DFT results

When the reaction H(g) → H(surface) on H-covered amorphous InGaZnO4 (5.2 H/nm², initially bare) (surface unit cell of 1.16 nm²) is calculated with r²SCAN+rVV10 (remark: not checked against measurements; a rebuilt layer, which a real surface needn't reach; one patch of a glass that a learned potential made), the integral reaction energy at this coverage, averaged from zero coverage is -2.96 eV. We ran r²SCAN with semicore states on an O atom (bonded to 1 In and 3 Zn at 1.91 to 2.21 Å) in amorphous indium-zinc oxide (1:2 In:Zn) (quenched sample no. 2, free of defects) (remark: such values missed their lab check; a learned potential made the glass) and found that its ¹⁷O quadrupolar coupling constant C_Q is 4.79 MHz. We ran r²SCAN ΔSCF on r²SCAN+rVV10 geometries on a C atom (bonded to 3 H and C; one of 2 alike) of intact adsorbed AlMe2(OiPr) on hydroxylated monoclinic HfO2(-111) surface (2.3 terminal OH/nm², 2.3 bridging OH/nm²) (adsorbed at a surface density of 0.76 × 10¹⁴ per cm²) (remark: its lab check passed, but had no case like this) and found that its C 1s core ionization energy (relative to the vacuum level of the surface with no adsorbate, calibrated using one experimental peak) is 289.36 eV. We ran transition-state theory on rev-vdW-DF2//r²SCAN+rVV10 on the reaction Ru(dmbd)(CO)3 → Ru(dmbd)(CO)2* + CO (Ru(dmbd)(CO)3 = tricarbonyl(2,3-dimethylbutadiene)ruthenium) on native oxide of Co metal (wurtzite CoO(0001) model, 5.7 bridging OH groups per nm²) (at a gas pressure of 10 Pa, in a 1.40 nm² simulation cell) (remark: not checked against measurements; this method nearly closes the oxide's gap) and found that its log10 k in s⁻¹ for the product desorption step at 250 °C is 12.5. We ran PBE0-D3(BJ) on the gas-phase reaction Cu(acac)2 → Cu(acac)(CH3) + CH3C(O)CHCO (acac: acetylacetonate) (remark: the same calculation in ωB97M-V missed its lab check on main-group barriers; the saddle lies below the separated products; a bond opens before this saddle, over an unknown barrier) and found that its activation enthalpy at 298 K (one step) is 234.3 kJ mol⁻¹ and its S(TS) − S(reactants) at 298 K and 1 bar, single step is 23 J/(mol K). When the dissociation of Ta(NH3)Cl* into Ta(NH3)* and Cl* on N-terminated ε-TaN(10-11) is calculated with optB88-vdW//rev-vdW-DF2 (remark: the same calculation in rev-vdW-DF2 missed its lab check), the forward barrier Ea,fwd, referenced to the adsorbed reactant is 0.60 eV. When Cu on Zn's site in wurtzite ZnO (P63mc) (charge +1, spin 1, about C1 symmetry) is calculated with HSE06, the spin population summed over all Cu atoms is 1.01 electrons, the spin population summed over all O atoms is 0.96 electrons and the spin population summed over all Zn atoms is 0.04 electrons. We ran PBEsol on the band of the symmetric N-H stretch of weakly hydrogen-bonded NH2 bonded to Si (3 modes per cell) at the reacting site before the step N-H* + HfCp(NMe2)3 → N-Hf(C5H5)(NMe2)2* + HNMe2 on β-Si3N4(0001) with 6.0 NH2 and 6.0 NH per nm² (1.5 nm² cell) (remark: not checked against measurements) and found that its per-cell infrared absorption intensity for light polarized normal to the surface is 5.6 km/mol. We ran PBEsol on MgO (halite structure) ((001)-oriented film under +1% biaxial strain, space group I4/mmm, pseudocubic setting with a ≤ b) (remark: the same calculation in r2SCAN+rVV10 missed its lab check; r2SCAN+rVV10 missed a lab check of how strain shifts anatase's soft mode) and found that its soft-mode frequency ωs in the a direction is 360 1/cm, its wavenumber of the soft transverse optical phonon polarised along b is 360 1/cm, its soft TO mode frequency for E ∥ c is 414 1/cm, its fractional soft-mode contribution to ε_ion along a is 1, its soft-mode fraction of the ionic dielectric constant along b is 1 and its soft-mode fraction of the ionic dielectric constant along c is 1. When the reaction SiF2CH3* → CH3* + SiF2* on Si-terminated IrSi(011) (axes b < a < c) is calculated with harmonic transition-state theory on RPBE//rev-vdW-DF2, the base-10 logarithm of the forward reaction rate constant in s⁻¹ at 200 °C is 6.0, the base-10 logarithm of the forward reaction rate constant in s⁻¹ at 300 °C is 7.2, the base-10 logarithm of the forward reaction rate constant in s⁻¹ at 400 °C is 8.1 and the log₁₀(k_−1/s⁻¹), reverse step, per site with θ = 1 for each reacting adsorbate, T = 300 °C is 1.5. We ran r²SCAN ΔSCF on HSE06 geometries on an O atom (bonded to 2 Al at 1.78 to 1.89 Å and 1 Ga at 1.90 Å; 1.4 Å into the amorphous Al2O3 from the interface) in a stack of amorphous Al2O3 on amorphous InGa3Zn2O8 (remark: atoms' shifts narrowly missed their lab check; one small model of the interface; includes this model's interface dipole) and found that its oxygen 1s binding energy minus its average over the interior of the amorphous InGa3Zn2O8 layer is 0.61 eV. We ran rev-vdW-DF2 on the transition state for diffusion of H into the Al-terminated γ-TiAl(110) surface (indices of the four-atom cell, 1.5 H atoms/nm², between its most stable site on the surface and that up to 2.15 Å deep) and found that its z(H) − z(top atoms of clean surface) is -1.98 Å, its distance between H and the closest Al atom is 1.72 Å, its distance between H and the closest Ti atom is 1.76 Å and its Bader charge of the hydrogen atom is -0.90 e.